First-principles data

| compound | symmetry | case | method | remark | result |
|---|---|---|---|---|---|
| orthorhombic SnInAg2S4(110) | Pmn21, No. 31 | Sn termination above S | r²SCAN+rVV10 | - | specific surface energy 0.31 J/m2 |
| MgHgZn2S4 | I-42m | Hg vacancy | r²SCAN with HSE06 band edges | further charges may be stable | photoluminescence linewidth at 300 K for recombination of a conduction-band electron with the defect in charge state -1 0.40 eV |
| tetragonal RhTi5Sb2(110) | I4/mcm, No. 140 | half a plane of Ti2Sb2 termination above 2 Ti | r2SCAN | - | local magnetic moment of the topmost Ti atoms 0.33 μ_B |
| Zn2Sn2AsP3 | C2 | (110) surface, ending in half a plane of Zn over P, from the bulk band edges | r2SCAN | - | ionization potential 5.16 eV |
| Mg0.75Mn0.25Se | F-43m, No. 216 | statistically disordered mixed crystal | r²SCAN+rVV10 | - | mixing enthalpy 6.4 meV per atom; alloy interaction parameter 0.068 eV per shared site; spin magnetisation per atom 0.00 μ_B/atom; theoretical density 3.58 g/cm^3; volume in excess of the Vegard's law prediction 0.3 % |
| CuAs2O6 | C2/c | (110) surface, ending in O (out of AsO) over As (out of AsO) and 2 O | r2SCAN | - | specific surface energy 0.45 J/m2 |
| α-YSF | - | electron trapped by its own lattice distortion | r2SCAN | no self-trapped carrier was found | stabilisation energy of the self-trapped state 0.00 eV |
| orthorhombic BeCd2O3 | Cmc21, No. 36 | V_Cd, in the growth that favours it most | r²SCAN with HSE06 band edges | - | formation energy with the Fermi level at midgap 2.96 eV |
| L12 SnPt3(110) | - | half a plane of PtSn termination above 2 Pt | r2SCAN | - | out-of-plane displacement of outer platinum atoms (positive away from the slab centre) -0.19 Å; out-of-plane displacement of outer tin atoms (positive away from the slab centre) -0.10 Å |
| monoclinic Al3InN4 | Cm, No. 8 | N_i, in equilibrium with the phases into which the crystal would decompose | r²SCAN with HSE06 band edges | - | defect formation energy ΔH_D,q (q = +3, E_F = E_V) 1.73 eV; defect formation energy ΔH_D,q (q = +2, E_F = E_V) 1.46 eV; defect formation energy ΔH_D,q (q = +1, E_F = E_V) 1.78 eV; defect formation energy ΔH_D,q (q = 0, E_F = E_V) 3.50 eV; defect formation energy ΔH_D,q (q = -1, E_F = E_V) 5.92 eV |
| rhombohedral Ga2Li3(10-11) | R-3m, No. 166 | Li termination above Ga, Li and Ga | r2SCAN | - | mean tensile surface stress (τ_11 + τ_22)/2 1.1 N/m |
| α-Mg2P2O7 | P21/c | (110) surface, ending in O over 3 O, from the bulk band edges | HSE06 | - | ionization potential 8.35 eV |
| diamond-cubic Si | - | Ca_i migration, doubly positive | HSE06 | - | E_mig for diffusion in three dimensions 1.64 eV |
| monoclinic Ga2O3 | - | nearest-neighbor V_O–C_O pair | HSE06 | shallow levels aren't counted | minimum stable defect charge q -2 e |
| monoclinic CuRhS2O8(10-1) | C2/m, No. 12 | 3 O termination above O | r2SCAN | - | work function 6.58 eV |
| Te2SeO7 | Pmn21 | F on O's site, site 2a at 0 0.1 0.13 | DD-RSH-CAM | - | (-1/+1) thermodynamic transition level above the valence band edge 2.50 eV; (-1/+1) thermodynamic transition level below the conduction band edge 3.36 eV |
| epsilon-In2S3 | - | pair of In_S and S_In antisite defects, charge: 0 | r2SCAN | ends as another defect, in which an exchanged atom lies far from the site that it was given | close anti-site pair energy 3.58 eV |
| La2MoN4 | P21/c | (011) surface, ending in N over N and LaN | r2SCAN | - | filled surface-state level above E_v 0.24 eV; bulk CBM minus lowest unoccupied surface-state energy 0.34 eV; mean tensile surface stress (τ_11 + τ_22)/2 0.3 N/m |
| NiTa1.5Sb0.5O6 | P42/mnm | random alloy | r²SCAN+U | - | mean absolute spin magnetic moment within Ni atomic spheres 1.71 μ_B |
| tetragonal CdCs3Cl5(100) | I4/mcm, No. 140 | CsCl2 termination above CsCdCl, from the bulk band edges | r²SCAN+rVV10 | - | electron affinity 1.93 eV |
| half-Heusler CoHfSb | F-43m, No. 216 | Se_Sb, in the growth that favours it most | r²SCAN with HSE06 band edges | further charges may be stable | formation energy with the Fermi level at midgap 1.09 eV |
| Ca3SeS2 | P-3m1 | La on Ca's site, site 2d at 1/3 2/3 0.33, in the growth that favours it most | r²SCAN with HSE06 band edges | - | defect formation energy ΔH_D,q (q = +1, E_F = E_V) -2.23 eV; defect formation energy ΔH_D,q (q = 0, E_F = E_V) 0.83 eV |
| orthorhombic-I HfO2(010) | Pbca, No. 61 | O termination above Hf, O and O, from the bulk band edges | r2SCAN | - | ionization potential 7.89 eV |
| zinc-blende ZnSe | - | Ni_i migration, net charge 0 | RPA+ on r²SCAN's orbitals | this method missed its lab check | E_mig for diffusion in three dimensions 0.54 eV |